Simulation summary

r2SCAN predicts that Be2SnSiP4 (#82) has a bulk modulus of 88 GPa.
HSE06 predicts that indium tantalate (#83) has a calculated least direct gap of 4.94 eV.
the study of doping limits (r²SCAN+rVV10, against HSE06's band edges) predicts that W3Se4S2 (Cmcm) has a n-type doping limit below the conduction-band bottom of -1.10 eV.
the Bethe-Salpeter equation (on r²SCAN's bands) gives Ca2MgTe3 (#12) a binding energy of the lowest singlet exciton by the Bethe-Salpeter equation of 0.198 eV.
r2SCAN gives the (10-10) surface of Li8HfO6 (P63cm) (remark: on (10−10), C next to Li, H to O) an energy of CH4's fragments side by side in r2SCAN of 0.56 eV.
r2SCAN gives Gd3BiO3 (C2/m) an elongation of the equilibrium shape of 1.02, a flatness of the equilibrium shape of 1.15, a share of the equilibrium shape on its main form of face of 42 %, a mean surface energy of the equilibrium shape of 0.77 J/m², a formation energy of a 5 nm particle of -2.836 eV per atom and a sphericity of the equilibrium shape of 0.90.
HSE06 predicts that La4Ga2O9 cuspidine has a calculated least direct gap of 5.33 eV and a calculated band gap with spin-orbit coupling of 5.32 eV.
r²SCAN+rVV10 gives CsGd2AlTa2O10 (P21/c) a volume of 13.4 Å³/atom.
r2SCAN gives CrNb10VAsTe15 (#6) a shear modulus of 34 GPa and a Young's modulus of 85 GPa.
DD-RSH-CAM with spin-orbit coupling gives MgAlSbTe (P3m1) a calculated band gap of 2.11 eV.
r²SCAN+rVV10 gives GaVI2Cl (#63) a density of 4.75 g/cm³, an energy above competing phases of 112 meV/atom and a cohesive energy of 3.24 eV/atom.
r2SCAN gives a neutral Rh vacancy in Rh3GaSb (P4/nmm) a change of the net moment by a vacancy of 0.00 μB.
r2SCAN predicts that the (001) surface of VGeSi (P4/nmm) has a work function of 4.22 eV.
r2SCAN gives Na3C2As (#156) a volume of 18.7 Å³/atom.
r²SCAN+U predicts that CuMg8Ni15O24 (Cmm2) has a density of 5.73 g/cm³ and an energy above competing phases of 15 meV/atom.
r2SCAN predicts that the (118) surface of Ti3AlGeSi4 (I41/amd) has a work function of 4.28 eV.
r²SCAN+U predicts that KCu3Ni3Sc(P2O7)4 (#3) has a density of 3.91 g/cm³ and an energy above competing phases of 50 meV/atom.
HSE06 predicts that Ta2ReP (I-42m) has a calculated band gap of 0.00 eV.
r2SCAN predicts that NaZr4Al3C5Bi2 (#187) has a volume of 15.8 Å³/atom.
r²SCAN+rVV10 gives NaMg2Al2SbTe4 (#8) a net magnetic moment of 0.00 μB/atom.
HSE06 gives BaSi3O7 (#4) a calculated band gap of 6.66 eV.
HSE06+D3 gives TlAl3P4S16 (P-4) a volume of 21.8 Å³/atom.
r2SCAN gives K3AlO3 (#12) a volume of 17.2 Å³/atom.
r2SCAN gives TaRu2Zn (#225) a formation energy of -0.40 eV/atom.
r²SCAN+U ΔSCF, scaled to measurement predicts that Gd3LuMgSi3O13 (P63) has an energy of Ce³⁺'s lowest 4f-5d absorption of 3.68 eV and an energy of Ce³⁺'s 5d-4f emission of 3.30 eV.
r²SCAN+D4 gives BiCu2SbS4 (#156) a volume of 20.8 Å³/atom.
r²SCAN+U gives K3Mn2Si2O8 (#81) a bulk modulus of 52 GPa.
r²SCAN+rVV10 predicts that Rb2NaRuBr6 (#12) has a density of 4.17 g/cm³, an energy above competing phases of 22 meV/atom and a cohesive energy of 3.16 eV/atom.
r2SCAN predicts that Ni4Hg2Ga3 (#139) has a volume of 13.8 Å³/atom.
r2SCAN gives HfNbO4 (#109) a density of 7.54 g/cm³, an energy above competing phases of 89 meV/atom and a cohesive energy of 7.24 eV/atom.
r2SCAN gives CsY3Ru8Ge4Si2As2 (#99) a net magnetic moment of 0.00 μB/atom.
r²SCAN+rVV10 predicts that K4SiSeS3 (#218) has a net magnetic moment of 0.00 μB/atom.